Computed values

compound  system  functional  remark  average initial-state O 1s BE shift vs. the same atoms in the defect-free cell [eV]
amorphous InGaZnO_x (In/Ga/Zn molar ratio 4/2/3)  12 non-hydroxyl O atoms (those within 4 Å of the defect) at interstitial H (charge -1; as a hydroxyl; nearest metals Zn at 2.3 Å, Zn at 2.3 Å, Zn at 2.5 Å, In at 2.7 Å and In at 3.1 Å)  r2SCAN  not checked against measurements; a learned potential made the glass; it may ionize in a larger cell; metals trap two of the electrons, and in HSE06 such forms are almost never as stable as charge +1; without the cell's charged background, about 0.2 eV higher per unit of positive charge  -0.18